{"compound": "beta-Si3N4 (0001) with 6.0 OH and 6.0 NH groups per nm²", "system": "reaction O-H* + HfCp(OMe)3 → O-Hf(OMe)3* + CpH (HfCp(OMe)3 = (cyclopentadienyl)trimethoxohafnium), 1.50 nm² cell, gas at 10 Pa", "method": "transition-state theory on ωB97M-V//r²SCAN+rVV10", "remark": "r2SCAN+rVV10 missed its lab check on sticking probabilities; a higher saddle may lie on the way; the slab has a lower form; with estimated vibrations", "decadic logarithm of the rate coefficient in s⁻¹ for reaction out of the adsorbed state at 250 °C": 1.8}
{"compound": "gas-phase reaction Ir(acac)(CO)2 → Ir(acac)(CO) + CO", "system": "acac: acetylacetonate", "method": "ωB97M-V//PBE0-D3(BJ)", "remark": "not checked against measurements", "ΔHr(T = 298 K) [kJ/mol]": 273.8}
{"compound": "reaction in water of the H2F3⁻ anion with the silicon nitride model compound SiF3-N(SiH3)2 to break the Si–N bond", "system": "3 further explicit waters, etchant at 1 mol/L, associative path", "method": "ωB97M-V/C-PCM//B3LYP-D4", "remark": "this method missed its lab check; no saddle was found, so a constrained structure stands in for it", "Gibbs free energy change at 25 °C on going from the separated reactants to transition state 4 (breaking of the Si-N bond) [kJ/mol]": -40.0}
{"compound": "a free-standing (011) film of 8 cation layers cut from polar orthorhombic (Pca21) ZrO2", "system": "polar axis c, with 1 × (Cl⁻ added on the positive face and H⁺ added on the negative face) per 38 Å² cell", "method": "r²SCAN+rVV10", "remark": "not checked against measurements", "in-plane surface stress τ in the direction of the 5.27 Å cell vector (positive in tension) [N/m]": -0.11, "surface stress perpendicular to the 5.27 Å cell edge (tensile positive) [N/m]": 3.71, "magnitude of the surface shear stress along the 5.27 Å cell edge [N/m]": 0.08}
{"compound": "bare AlN(10-10) surface", "system": "reaction AlCl3(g) → AlCl2* + Cl* (dissociative adsorption; AlCl2 goes to the N atom and Cl to the Al atom) at two bonded surface atoms (bare Al and bare N), 1.23 nm² cell", "method": "transition-state theory on HSE06-D3(BJ)//r²SCAN+rVV10", "remark": "r2SCAN+rVV10 missed its lab check on barriers", "log10 of the rate constant in s⁻¹ from the adsorbed state at 1100 °C": 11.5, "log10 of the rate constant in s⁻¹ from the adsorbed state at 1350 °C": 11.7, "log10 of the rate constant in s⁻¹ from the adsorbed state at 1600 °C": 11.8}
{"compound": "dissociative electron ionisation of an isolated HSO2 molecule giving neutral SO2, H⁺ and 2 outgoing electrons", "method": "ωB97M-V//ωB97X-D3(BJ)", "remark": "not checked against measurements", "thermodynamic energy threshold E_thr at 0 K [eV]": 14.17}
{"compound": "alpha-SnO", "system": "Au interstitial defect", "method": "r²SCAN+rVV10 with HSE06 band edges", "remark": "a lower state may be missing; a further charge may be stable; this method missed its lab check", "highest stable charge state [e]": 1, "q_min (lowest stable charge state) [e]": 0.00}
{"compound": "H-terminated Ge(100)-(2×1) with one H per dimer atom", "system": "reaction Ge-H* + AlMe3 → Ge-AlMe2* + CH4 (ligand exchange on a hydrogen-ended surface), 1.28 nm² cell", "method": "transition-state theory on rev-vdW-DF2//r²SCAN+rVV10", "remark": "not checked against measurements", "log10 of the rate constant in s⁻¹ from the adsorbed state at 300 °C": 6.6, "log10 of the rate constant in s⁻¹ from the adsorbed state at 400 °C": 7.5}
{"compound": "isolated neutral P–Lu atom pair", "system": "lowest electronic state found", "method": "scalar-relativistic r²SCAN", "highest occupied one-electron energy level at an internuclear separation of 0.6 Å [eV]": -4.87, "highest occupied one-electron energy level at an internuclear separation of 0.7 Å [eV]": -4.30, "highest occupied one-electron energy level at an internuclear separation of 0.8 Å [eV]": -4.44, "highest occupied one-electron energy level at an internuclear separation of 0.9 Å [eV]": -3.36, "highest occupied one-electron energy level at an internuclear separation of 1 Å [eV]": -3.88, "highest occupied one-electron energy level at an internuclear separation of 1.1 Å [eV]": -3.69}
{"compound": "orthorhombic NiSi", "space_group": "Pnma, #62", "system": "free-standing 0.5 nm thick (010) film, 3 atomic layers", "method": "PBEsol on rescaled r²SCAN geometries", "density of states at the Fermi level [states/(eV atom)]": 0.378}
{"compound": "isolated neutral Fe–Ba atom pair", "system": "lowest electronic state found, relative to the separate atoms", "method": "scalar-relativistic ωB97M-V", "remark": "not checked against measurements", "interaction energy at a separation of 1.3 Å [eV]": 35.34, "interaction energy at a separation of 1.4 Å [eV]": 22.15, "interaction energy at a separation of 1.5 Å [eV]": 13.87, "interaction energy at a separation of 1.6 Å [eV]": 8.754, "interaction energy at a separation of 1.8 Å [eV]": 3.216, "interaction energy at a separation of 2 Å [eV]": 1.452}
{"compound": "Ni_Cu defect 1.8 Å below the Cu(100) surface", "method": "r²SCAN+rVV10 on rescaled rev-vdW-DF2 geometries", "remark": "the same calculation in rev-vdW-DF2 missed its lab check on pure metals", "energy change on replacing one Cu with Ni (solid Cu and ferromagnetic solid Ni reservoirs) [eV]": 0.03, "segregation energy E_seg with respect to the same type of site at a depth of 5.4 Å (negative if this site is favoured) [eV]": -0.01}